Computed values

[r2SCAN+rVV10] clean 2×1-reconstructed Ge(001) surface, band of the symmetric Si-Cl stretch of Cl bonded to Si (one mode per cell) at the reacting site after the step SiH2Cl2(g) → SiHCl2* + H* (at the two atoms of one dimer (bare Ge and bare Ge)), cell area 2.6 nm² (remark: not checked against measurements; the product may have lower forms): infrared intensity I⊥ (per cell, field perpendicular to the surface plane) = 38 km/mol
[ωB97M-V//ωB97X-D3(BJ)] gaseous Mn(SiH3)(CO)3, name: tricarbonyl(silyl)manganese (remark: not checked against measurements; a ground state's spin is unsure; spin-contaminated): adiabatic electron affinity = 1.84 eV